Formula; Symmetry; System; Theory; Calculated bandgap [eV]
ordered BiSbS0.5Te2.5; No. 10; -; HSE06+D3; 0.5
LiCN4H2O; No. 2; 2D slab, thickness of 2 layers; HSE12; 5.9